Computed values

We ran r2SCAN ΔSCF on r2SCAN+rVV10 geometries on a C atom (in C3H9OSi; bonded to 3 H and Si; one of 2 alike) of the adsorbed product of the step O-SiMe3* + H2O2 → O-SiMe2(OMe)* + H2O (earlier: SiMe3(NMe2) binds at O-H and loses NMe2 as HNMe2) on OH-terminated α-cristobalite SiO₂(101) bearing 4.9 single Si–OH groups per square nanometer (coverage 0.61 per nm²) (remark: not checked against measurements; the product may have lower forms) and found that its XPS chemical shift of C 1s with respect to C bonded to 3 H and one Si in gaseous (dimethylamino)trimethylsilane is 0.17 eV, its initial-state shift ΔE_init(C 1s) relative to C bonded to 3 H and Si in a free Me3SiNMe2 molecule is 0.69 eV and its final-state contribution to the C 1s core-level shift relative to C bonded to 3 H and Si in gas-phase SiMe3(NMe2) is -0.52 eV.